DFT results

amorphous InGaZnO4 with a low mass density of 4.75 g cm⁻³, Zn atom (neighbours O at 1.89, 2.08, 2.10 and 2.13 Å; nearest metal Zn at 3.02 Å; 4.87 Å from the defect) at an O vacancy (charge +1; the missing O was bonded to 2 In and 1 Zn; nearest metals In at 2.0 Å, In at 2.5 Å, Zn at 2.7 Å, Ga at 3.3 Å and In at 3.6 Å) / HSE06 on r2SCAN geometries (remark: not checked against measurements; a learned potential made the glass; the isotropic part lacks core polarization; this form is never the stable one in HSE06) / isotropic ⁶⁷Zn hyperfine coupling 10.1 MHz / principal ⁶⁷Zn hyperfine value (smallest in size) 9.5 MHz / principal ⁶⁷Zn hyperfine value (middle in size) 9.6 MHz / principal ⁶⁷Zn hyperfine value (largest in size) 11.0 MHz
amorphous In-Ga-Zn oxide (In:Ga:Zn = 4:2:3), Zn atom (neighbours O at 1.88, 1.90 and 1.98 Å; H at 1.75 Å; nearest metal Ga at 2.98 Å; 1.75 Å from the defect) at an O vacancy holding one H (charge 0; as H on metal; the missing O was bonded to 2 In and 1 Zn; nearest metals In at 1.8 Å, Zn at 2.0 Å, In at 2.2 Å, In at 3.5 Å and Ga at 3.5 Å) / HSE06 on r2SCAN geometries (remark: not checked against measurements; a learned potential made the glass; it may ionize in a larger cell; the isotropic part lacks core polarization; this form is never the stable one in HSE06) / isotropic ⁶⁷Zn hyperfine coupling 24.2 MHz / principal ⁶⁷Zn hyperfine value (smallest in size) 17.0 MHz / principal ⁶⁷Zn hyperfine value (middle in size) 18.8 MHz / principal ⁶⁷Zn hyperfine value (largest in size) 37.0 MHz
amorphous oxide of Ga and Zn in the atomic ratio 1:1, Zn atom (neighbours O at 1.91, 1.96, 2.06 and 2.07 Å; nearest metal Zn at 2.64 Å; 4.39 Å from the defect) at an O vacancy holding one H (charge 0; as H on metal; the missing O was bonded to 2 Ga and 2 Zn; nearest metals Ga at 1.6 Å, Ga at 1.7 Å, Zn at 2.1 Å, Zn at 2.4 Å and Zn at 2.9 Å) / HSE06 on r2SCAN geometries (remark: not checked against measurements; a learned potential made the glass; the isotropic part lacks core polarization; this form is never the stable one in HSE06) / isotropic ⁶⁷Zn hyperfine coupling 26.6 MHz / principal ⁶⁷Zn hyperfine value (smallest in size) 25.7 MHz / principal ⁶⁷Zn hyperfine value (middle in size) 25.8 MHz / principal ⁶⁷Zn hyperfine value (largest in size) 28.2 MHz
amorphous multicomponent oxide with In, Ga and Zn cations in a mole ratio of 1:1:4, Zn atom (neighbours O at 1.94, 1.99 and 2.09 Å; H at 1.80 and 1.95 Å; nearest metal Zn at 2.96 Å; 1.8 Å from the defect) at an O vacancy holding two H (charge +1; as two H on metals; the missing O was bonded to 2 In and 2 Zn; nearest metals Zn at 2.0 Å, In at 2.0 Å, Zn at 2.2 Å, In at 2.9 Å and Ga at 3.0 Å) / LAK on r2SCAN geometries (remark: a learned potential made the glass; the structure isn't a minimum in HSE06; the isotropic part lacks core polarization; this form is never the stable one in HSE06) / isotropic ⁶⁷Zn hyperfine coupling -31.1 MHz / principal ⁶⁷Zn hyperfine value (smallest in size) -19.7 MHz / principal ⁶⁷Zn hyperfine value (middle in size) -30.1 MHz / principal ⁶⁷Zn hyperfine value (largest in size) -43.4 MHz
amorphous oxide of Ga and Zn in the atomic ratio 1:5, Zn atom (neighbours O at 1.88, 1.91 and 1.96 Å; nearest metal Zn at 2.99 Å; 2.03 Å from the defect) at an O vacancy (charge +1; the missing O was bonded to 1 Ga and 2 Zn; nearest metals Ga at 1.7 Å, Zn at 1.9 Å, Zn at 2.0 Å, Ga at 3.1 Å and Zn at 3.2 Å) / r²SCAN (remark: not checked against measurements; a learned potential made the glass; the isotropic part lacks core polarization; this form is never the stable one in HSE06) / isotropic ⁶⁷Zn hyperfine coupling 8.9 MHz / principal ⁶⁷Zn hyperfine value (smallest in size) 3.1 MHz / principal ⁶⁷Zn hyperfine value (middle in size) 5.9 MHz / principal ⁶⁷Zn hyperfine value (largest in size) 17.8 MHz
amorphous oxide of In and Zn in the atomic ratio 1:2, Zn atom (neighbours O at 1.89, 1.93 and 2.03 Å; H at 1.66 Å; nearest metal Zn at 2.90 Å; 1.66 Å from the defect) at interstitial H (charge 0; as H on metal; nearest metals Zn at 1.7 Å, Zn at 1.8 Å, Zn at 2.5 Å, Zn at 3.1 Å and In at 3.3 Å) / HSE06 on r2SCAN geometries (remark: a learned potential made the glass; the structure isn't a minimum in HSE06; the isotropic part lacks core polarization; this form is never the stable one in HSE06) / isotropic ⁶⁷Zn hyperfine coupling -8.4 MHz / principal ⁶⁷Zn hyperfine value (smallest in size) 8.3 MHz / principal ⁶⁷Zn hyperfine value (middle in size) -13.2 MHz / principal ⁶⁷Zn hyperfine value (largest in size) -20.4 MHz
amorphous oxide of Ga and Zn in the atomic ratio 1:2, Zn atom (neighbours O at 1.96, 1.96, 2.06 and 2.07 Å; nearest metal Zn at 2.88 Å; 4.1 Å from the defect) at an O vacancy (charge +1; the missing O was bonded to 1 Ga and 3 Zn; nearest metals Ga at 1.9 Å, Zn at 2.2 Å, Zn at 2.3 Å, Zn at 2.5 Å and Zn at 3.5 Å) / HSE06 on r2SCAN geometries (remark: not checked against measurements; a learned potential made the glass; it may ionize in a larger cell; the isotropic part lacks core polarization; this form is never the stable one in HSE06) / isotropic ⁶⁷Zn hyperfine coupling 13.2 MHz / principal ⁶⁷Zn hyperfine value (smallest in size) 12.7 MHz / principal ⁶⁷Zn hyperfine value (middle in size) 13.0 MHz / principal ⁶⁷Zn hyperfine value (largest in size) 13.9 MHz
amorphous oxide of In and Zn in the atomic ratio 1:5, Zn atom (neighbours O at 1.97, 2.02, 2.03 and 2.10 Å; H at 1.67 Å; nearest metal Zn at 2.73 Å; 1.67 Å from the defect) at interstitial H (charge 0; as H on metal; nearest metals Zn at 1.7 Å, Zn at 1.7 Å, Zn at 2.5 Å, Zn at 2.9 Å and Zn at 3.0 Å) / r²SCAN (remark: a learned potential made the glass; the structure isn't a minimum in HSE06; the isotropic part lacks core polarization; this form is never the stable one in HSE06) / isotropic ⁶⁷Zn hyperfine coupling -34.5 MHz / principal ⁶⁷Zn hyperfine value (smallest in size) -20.4 MHz / principal ⁶⁷Zn hyperfine value (middle in size) -30.0 MHz / principal ⁶⁷Zn hyperfine value (largest in size) -53.2 MHz